{"formula": "Rb2NiCl5", "sg": "No. 107", "case": "(1 0 0) slab, 14.1 Å film", "xc": "PBEsol", "electron affinity [eV]": 5.76}
{"formula": "LiIn2BiSeS", "sg": "No. 44", "xc": "r2SCAN", "elastic Debye temperature [K]": 186.1}
{"formula": "BaMg5Au2", "sg": "No. 71", "xc": "LDA", "remark": "doubtful: it includes the strain energy of another functional's geometry", "formation energy [eV/atom]": -0.44}
{"formula": "Ba5Sr2Au2", "sg": "P-3m1", "xc": "MACE-MPA-0 (machine-learned potential)", "volume [Å³/atom]": 52.2}